{"compound": "As1 Ga3 S3", "space_group": "P2221", "method": "r2SCAN+rVV10", "K_0 [GPa]": 54}
{"compound": "Hf15OsO32", "space_group": "P1", "method": "DFT-r2SCAN", "K_0 [GPa]": 219}
{"compound": "ThTeS", "space_group": "Pnma", "method": "DFT-r2SCAN", "K_0 [GPa]": 85}
{"compound": "Rh1 Te6 Zr2", "space_group": "C2/m", "method": "DFT-r2SCAN", "K_0 [GPa]": 19}
{"compound": "LuTiO3 perovskite", "method": "r2SCAN+U", "K_0 [GPa]": 189}
{"compound": "O4 Si1 Te1 Y2", "space_group": "Pbcm", "method": "DFT-r2SCAN", "K_0 [GPa]": 120}
{"compound": "ZrW3O8", "space_group": "P63mc", "method": "DFT-r2SCAN", "K_0 [GPa]": 176}
{"compound": "C5 Hf4 Zr1", "space_group": "I4/m", "method": "DFT-r2SCAN", "K_0 [GPa]": 243}
{"compound": "In1 N2 Ti2", "space_group": "P4/nmm", "method": "DFT-r2SCAN", "K_0 [GPa]": 121}
{"compound": "Be4 O5 Sr1", "space_group": "Cmm2", "method": "DFT-r2SCAN", "K_0 [GPa]": 116}
{"compound": "Ge1 Pt2 Si1", "space_group": "P21/m", "method": "DFT-PBEsol", "K_0 [GPa]": 177}
{"compound": "H5 N8 O2 Re3 W2", "space_group": "Cm", "method": "r2SCAN+rVV10", "K_0 [GPa]": 160}
{"compound": "Cs2 H32 Mg15", "space_group": "C2/m", "method": "r2SCAN+rVV10", "K_0 [GPa]": 32}
{"compound": "sinoite (Si2ON2)", "method": "DFT-r2SCAN", "K_0 [GPa]": 136}
{"compound": "Ag7 Cr1 O12", "space_group": "F-43m", "method": "DFT-r2SCAN", "K_0 [GPa]": 136}
{"compound": "Al2 Mg1 Te4", "space_group": "I-42m", "method": "r2SCAN+rVV10", "K_0 [GPa]": 34}
{"compound": "zircon-type ScPO4", "space_group": "I41/amd", "method": "DFT-r2SCAN", "K_0 [GPa]": 171}
{"compound": "Bi3 O6 Y1", "space_group": "P21/c", "method": "r2SCAN+U", "K_0 [GPa]": 36}
{"compound": "CsBa3Nb4O13", "space_group": "P4/mmm", "method": "DFT-r2SCAN", "K_0 [GPa]": 99}
{"compound": "MoBeB", "space_group": "P63/mmc", "method": "DFT (LDA)", "K_0 [GPa]": 279}
{"compound": "Pd1 Se3 Sr4", "space_group": "Pm-3m", "method": "r2SCAN+rVV10", "K_0 [GPa]": 45}
{"compound": "Cu7 Li13 Na1 Sn7", "space_group": "R3m", "method": "r2SCAN+rVV10", "K_0 [GPa]": 50}
{"compound": "Pt4 U3", "space_group": "R-3", "method": "DFT-r2SCAN", "K_0 [GPa]": 122}
{"compound": "Cd1 Mg3 S4", "space_group": "P-43m", "method": "DFT-r2SCAN", "K_0 [GPa]": 60}